First-principles data

Within r²SCAN ΔSCF, an O atom (neighbours Ga at 1.90 Å (which has 4 O), Ga at 2.06 Å (5 O), In at 2.17 Å (5 O), In at 2.27 Å (5 O); 3.26 Å from the defect) at an O vacancy (charge +2; the missing O was bonded to 1 In, 1 Ga and 2 Zn; nearest metals Zn at 2.1 Å, Zn at 2.2 Å, Ga at 2.2 Å, In at 2.3 Å and Ga at 2.9 Å) in melt-quenched amorphous InGaZnO4 (quench rate 3 K/ps) (remark: not checked against measurements; a learned potential made the glass; without the cell's charged background, about 0.2 eV higher per unit of positive charge) is found to have a core-level O 1s binding-energy shift (relative to its element's mean in the defect-free film) of 0.51 eV.